Computed values

HSE06 hybrid DFT run on silicon (Si), Ge_Si-N_i pair, charge 0, spin 1/2, about Cs symmetry, nucleus: Ge with 4 Si at 2.41 to 2.49 Å, part of the defect, 3.98 Å from the atom with the most spin (remark: the isotropic part lacks core polarization) finished: a_iso(⁷³Ge) = 0.01 MHz, ⁷³Ge axial hyperfine parameter b (defined by A∥ = a + 2b) = 0.04 MHz